Calculated properties

RPBE gives the (01-12) surface of L11 NiCu (R-3m) (remark: on (01−12), N next to Ni, H to Cu and Ni) a RPBE energy of NH3 fragments coadsorbed on neighboring sites of -0.32 eV.
RPBE predicts that In3 Sr1 Zn1(112) (No. 107) (remark: on the Zn side of (112), N next to Sr and Zn, H to In, Sr and Zn) has a RPBE energy of NH3 fragments coadsorbed on neighboring sites of 0.05 eV.
RPBE predicts that Ge1 Mn2 V1(110) (No. 225) (remark: on (110), next to Mn and V) has a RPBE energy of NH3 fragments coadsorbed on neighboring sites of -1.01 eV.
RPBE gives Ca2 Ga4 La1(001) (No. 71) (remark: on (001), N next to Ca, H to Ga) a RPBE energy of NH3 fragments coadsorbed on neighboring sites of -0.57 eV.